Q: What does r²SCAN give for Cu7As (Fm-3m)?
A: The permittivity at 633 nm (ε1) is -16 and the permittivity at 633 nm (ε2) is 12.

Task: estimate the r²SCAN result for KTlSc2S4 (P-6m2).
Answer: electron density of states mass 2.1 m_e, effective density of conduction states at 300 K 7.5e+19 per cm³, distance to the next conduction band 0.01 eV, hole mass 0.82 m_e, hole density of states mass 1.8 m_e and effective density of valence states at 300 K 6.2e+19 per cm³

Task: estimate the r²SCAN result for Sc2PdO (C2/m).
Answer: states at the Fermi level 0.53 per eV per atom

Task: estimate the r²SCAN+rVV10 result for CsK2Na3Cl6 (C2/m).
Answer: volume 27 Å³/atom

Q: What does r²SCAN give for Pd3CrO6 (Cmmm)?
A: The largest spin moment within a sphere is 2.52 μB.

Q: What does r²SCAN give for BaPtF6 (R-3)?
A: The electron mass (in the ab plane) is 4.9 m_e and the electron mass (along c) is 3.3 m_e.

Q: What does r²SCAN give for Nb5GaSn2 (I4/mcm)?
A: The interband ε2 (0.5 eV) is 67, the interband ε2 (0.75 eV) is 48, the interband ε2 (1 eV) is 36, the interband ε2 (1.25 eV) is 30, the interband ε2 (1.5 eV) is 28 and the interband ε2 (2 eV) is 22.

Q: What does r²SCAN give for Hf3NbV8 (R3m)?
A: The electrons per atom (filled shells, Hf 5d) is 3.1, the band centre from the Fermi level (filled shells, Hf 5d) is -1.29 eV, the electrons per atom (filled shells, Nb 4d) is 4.3, the band centre from the Fermi level (filled shells, Nb 4d) is -1.32 eV, the electrons per atom (filled shells, V 3d) is 4.0 and the band centre from the Fermi level (filled shells, V 3d) is -1.13 eV.

Q: What does r²SCAN give for TiSn(PO4)2 (P21/m)?
A: The bulk modulus is 53 GPa.

Q: What does r²SCAN give for Ba2Pd5Ga3 (Ibam)?
A: The formation energy is -0.7 eV/atom.

Q: What does r²SCAN give for Ca2MnRh4Ge3 (P-4m2)?
A: The log moment slope with log volume is 0.36 and the hydrostatic bulk modulus is 124 GPa.

Q: What does r²SCAN give for Sr2LaRuO6 (C2/m)?
A: The largest spin moment within a sphere is 1.63 μB.